cubic F$_{6}$FeLu [Fm$\bar{3}$m]
functional: r2SCAN+U
ΔH$_{f}$: -3.48 eV atom⁻¹